Calculated properties

Crystal & Symmetry & System & Method & Result \\
\hline
Nb7C3N4 & P-6m2, No. 187 & - & MS2 & electronic density of states near the Fermi level (within about 0.4 eV) 0.453 states/eV per atom \\
AlCdCuS3(0 1 0) surface & Cm, No. 8 & slab thickness = 3.8 Å & PBEsol & E_surf 0.43 J/m² \\